Q: What does rev-vdW-DF2//r2SCAN+rVV10 give for the reaction Mn(CH3CN)* + 2 Cl* → Mn vacancy + MnCl2(CH3CN)(g) at a top Mn atom (originally bonded to 5 Cl) on MnCl2(10-14) (1.58 nm² cell) (remark: not checked against measurements)?
A: The desorption energy of the etch product is 2.29 eV.

Q: What does r2SCAN+rVV10 give for the reaction Hf(hfac)4* → Hf vacancy + Hf(hfac)4(g) at a top Hf atom (originally bonded to 6 F; already out on the surface, 6.3 Å from its lattice site) on fluorinated m-HfO2(-111), F areal density 18.3 × 10¹⁴ cm⁻² (rebuilt surface, 1.31 nm² simulation cell) (remark: not checked against measurements; crowded by its periodic images; the surface has many rebuilt forms, and lower ones may exist; the surface is metastable, as it has a lower form)?
A: The desorption energy of the etch product is 2.83 eV.

Task: estimate the HSE06-D3(BJ)//r2SCAN+rVV10 result for the reaction AlBr2* + F* → Al vacancy + AlFBr2(g) at a top Al atom (originally bonded to 6 F) on sixfold-coordinated site on the α-AlF3 (01-12) surface (cell area 1.92 nm²) (remark: not checked against measurements; a state may be metastable).
Answer: desorption energy of the etch product 4.57 eV

Task: estimate the rev-vdW-DF2//r2SCAN+rVV10 result for the reaction LaCl3(NH3)2* + 3 H* (on O) → La vacancy holding 3 H + LaCl3(NH3)2(g) at a top La atom (originally bonded to 6 O) on adsorbate-free hexagonal La2O3(0001) surface (cell area 1.20 nm²) (remark: not checked against measurements; a state may be metastable).
Answer: desorption energy of the etch product 3.51 eV

Task: estimate the ωB97M-V//r2SCAN+rVV10 result for the reaction ZrI4* → Zr vacancy + ZrI4(g) at a top Zr atom (originally bonded to 6 F) on (-111)-oriented β-ZrF4 surface (cell area 1.80 nm²) (remark: not checked against measurements).
Answer: desorption energy of the etch product 0.99 eV

Q: What does r2SCAN+rVV10 give for the reaction Hf(acnac)* + 3 Cl* → Hf vacancy + HfCl3(acnac)(g) (acnac = 4-iminopent-2-en-2-olate) at a top Hf atom (originally bonded to 4 O and 3 Cl) on Cl-terminated m-HfO2(-111) (9.2 Cl nm⁻²) (cell area 1.31 nm²) (remark: not checked against measurements; includes the strain of a crowded layer; may include a rearrangement of the surface)?
A: The desorption energy of the etch product is 2.30 eV.

Task: estimate the RPBE//r2SCAN+rVV10 result for the reaction Ba(NH3)2* + 2 F* → Ba vacancy + BaF2(NH3)2(g) at a top Ba atom (originally bonded to 7 F) on (111) surface of BaF2 (cell area 1.48 nm²) (remark: not checked against measurements).
Answer: desorption energy of the etch product 3.51 eV